## adsorbate-free MgO(100), ordered monolayer of the alcohol C10H5F17O (R-OH → RO* + H*, R = 1H,1H,2H,2H-perfluorodecyl, H* on a surface anion), 3.79 molecules per nm², 2 per cell
rev-vdW-DF2 results
remark: this kind of calculation missed its lab check; such tilts were far too large; protons moved, so the layer isn't quite the equation's product
average angle between the molecular tails and the surface normal: 22.5 degrees

## bare Al(111), ordered monolayer of the phosphonic acid C7H9O3P (R-PO(OH)2 → RPO3H* + ½ H2, R = benzyl), 4.84 molecules per nm², 2 per cell
rev-vdW-DF2 results
remark: this kind of calculation missed its lab check; such tilts were far too large
average angle between the molecular tails and the surface normal: 27 degrees